DFT results

With r²SCAN, we obtain for HfZrCo in Ima2 a ρλ figure of merit along the worst transport axis of 21.0 ×10⁻¹⁶ Ω m². With r²SCAN, we obtain for YTa2Fe9 in R-3m a ρλ figure of merit along the worst transport axis of 30.0 ×10⁻¹⁶ Ω m² and a degree of spin polarization of the current of 20 %. With r²SCAN, we obtain for tetragonal AlVTi$_2$C in P4/mmm a ρλ figure of merit along the worst transport axis of 98.4 ×10⁻¹⁶ Ω m². Calculations on orthorhombic RuFe$_2$Ge in Pmmm with r²SCAN yield a ρλ figure of merit along the worst transport axis of 98.8 ×10⁻¹⁶ Ω m².